Simulation summary

* gaseous SbCl3(NMe3), name: trichloro(trimethylamine)antimony: G0W0@ωB97X-D3(BJ)//ωB97X-D3(BJ) (remark: not checked against measurements) negative of the energy of occupied level 20 relative to vacuum, counted from the highest, degenerate levels grouped 25.3 eV, negative of the energy of occupied level 21 relative to vacuum, counted from the highest, degenerate levels grouped 29.6 eV
* gaseous Si(OMe)3(OiPr), name: isopropoxytrimethoxysilane: G0W0@ωB97X-D3(BJ)//ωB97X-D3(BJ) (remark: not checked against measurements) negative of the energy of occupied level 20 relative to vacuum, counted from the highest, degenerate levels grouped 22.5 eV, negative of the energy of occupied level 21 relative to vacuum, counted from the highest, degenerate levels grouped 22.5 eV, negative of the energy of occupied level 22 relative to vacuum, counted from the highest, degenerate levels grouped 24.7 eV, negative of the energy of occupied level 23 relative to vacuum, counted from the highest, degenerate levels grouped 30.9 eV, negative of the energy of occupied level 24 relative to vacuum, counted from the highest, degenerate levels grouped 31.9 eV
* gaseous Zn(dmae)2, name: bis(2-dimethylaminoethoxo)zinc: G0W0@ωB97X-D3(BJ)//ωB97X-D3(BJ) (remark: not checked against measurements) negative of the energy of occupied level 20 relative to vacuum, counted from the highest, degenerate levels grouped 16.2 eV, negative of the energy of occupied level 21 relative to vacuum, counted from the highest, degenerate levels grouped 16.7 eV, negative of the energy of occupied level 22 relative to vacuum, counted from the highest, degenerate levels grouped 16.8 eV, negative of the energy of occupied level 23 relative to vacuum, counted from the highest, degenerate levels grouped 16.9 eV, negative of the energy of occupied level 24 relative to vacuum, counted from the highest, degenerate levels grouped 19.1 eV, negative of the energy of occupied level 25 relative to vacuum, counted from the highest, degenerate levels grouped 19.2 eV
* gaseous InCl3(py), name: trichloro(pyridine)indium: G0W0@ωB97X-D3(BJ)//ωB97X-D3(BJ) (remark: not checked against measurements) negative of the energy of occupied level 20 relative to vacuum, counted from the highest, degenerate levels grouped 25.3 eV, negative of the energy of occupied level 21 relative to vacuum, counted from the highest, degenerate levels grouped 25.5 eV, negative of the energy of occupied level 22 relative to vacuum, counted from the highest, degenerate levels grouped 25.7 eV, negative of the energy of occupied level 23 relative to vacuum, counted from the highest, degenerate levels grouped 26.6 eV, negative of the energy of occupied level 24 relative to vacuum, counted from the highest, degenerate levels grouped 30.8 eV
* gaseous ZnH(NiPr2), name: (diisopropylamido)hydridozinc: G0W0@ωB97X-D3(BJ)//ωB97X-D3(BJ) (remark: not checked against measurements) negative of the energy of occupied level 20 relative to vacuum, counted from the highest, degenerate levels grouped 18.5 eV, negative of the energy of occupied level 21 relative to vacuum, counted from the highest, degenerate levels grouped 19.4 eV, negative of the energy of occupied level 22 relative to vacuum, counted from the highest, degenerate levels grouped 22.3 eV, negative of the energy of occupied level 23 relative to vacuum, counted from the highest, degenerate levels grouped 22.9 eV, negative of the energy of occupied level 24 relative to vacuum, counted from the highest, degenerate levels grouped 24.9 eV, negative of the energy of occupied level 25 relative to vacuum, counted from the highest, degenerate levels grouped 27.2 eV